Simulation summary

Q: What does DD-r2SCANH give for C12H4N4S3 in #33?
A: The calculated band gap is 2.63 eV.

Q: What does CAM-B3LYP give for AgAlSe4Ti in #82?
A: The calculated band gap is 4.70 eV.

Q: What does DD-r2SCANH give for Cs2SI2Br4 in I4/mmm?
A: The calculated band gap is 2.54 eV.

Q: What does hybrid DFT (HSE06) give for N2RbV in #227 (in the CsVN2 lattice)?
A: The calculated band gap is 1.23 eV.